DFT results

## Nb4FeP (P4/mcc), neutral point defect Nb_{Fe}, 24-atom cell
LAK results
density of electronic states g(E) within roughly 0.4 eV on either side of the Fermi level: 0.889 states/eV per atom

## GdCo3Ga2 (P6/mmm)
PBEsol results
remark: doubtful
density of electronic states g(E) within roughly 0.4 eV on either side of the Fermi level: 0.997 states/eV per atom
spin polarisation near the Fermi level: 29.63 %
maximum spin magnetic moment on a single atom: 7.029 μ_B

## TiTaCo2Al4 (P4mm), neutral point defect Ti_{Ta}, 32-atom cell
r2SCAN results
density of electronic states g(E) within roughly 0.4 eV on either side of the Fermi level: 0.629 states/eV per atom

## TaMnCo2 (Fm-3m), neutral Mn vacancy, 32-atom cell
r2SCAN+rVV10 results
density of electronic states g(E) within roughly 0.4 eV on either side of the Fermi level: 0.445 states/eV per atom
spin polarisation near the Fermi level: 67.86 %
net spin magnetic moment per cell: 41.43 μ_B
maximum spin magnetic moment on a single atom: 3.610 μ_B

## Ti3TaRu2 (P4/mmm)
OFR2 results
density of electronic states g(E) within roughly 0.4 eV on either side of the Fermi level: 0.649 states/eV per atom

## Ag2ZnAsS4 (I-4), neutral point defect V_{Ag} (site 1 of 2), 32-atom cell
r2SCAN results
density of electronic states g(E) within roughly 0.4 eV on either side of the Fermi level: 0.309 states/eV per atom

## ordered Sn0.6Ge0.4Se2 (P-3m1), neutral point defect Ge_{Se} (site 5 of 5), 45-atom cell
HSE06 results
density of electronic states g(E) within roughly 0.4 eV on either side of the Fermi level: 0.188 states/eV per atom

## Hf3SnSe6Te2, As substituting for Te (next to 3 Hf) in a sheet, 1 in 6
PBEsol results
density of electronic states g(E) within roughly 0.4 eV on either side of the Fermi level: 0.218 states/eV per atom